GGA-PBEsol run on CuNb2O6 (copper niobate) (P-1, #2), (100) surface plane, slab thickness = 14.6 Å (remark: not the ground state) finished: net magnetization = 0.11 μ_B/atom
HSE run on Er4Co4BC3 (Fmmm, #69) finished: net magnetization = 1.48 μ_B/atom